Computed values

1. Au_Mo point defect in suspended monolayer 2H-MoS2: HSE (remark: such sites, shapes and spins missed their lab check) net atomic charge of Au from Bader analysis, charge state 0 0.30 e, nearest-neighbour Au–S distance in charge state -1 2.34 Å, net atomic charge of Au from Bader analysis, charge state -1 0.33 e, total spin moment, charge state -2 1 μB, nearest-neighbour Au–S distance in charge state -2 2.33 Å, net atomic charge of Au from Bader analysis, charge state -2 0.32 e
2. 3C-SiC (space group F-43m), Au on Si's site: r²SCAN (remark: this charge state isn't settled) gold Bader net charge at a total defect charge of +2 0.39 e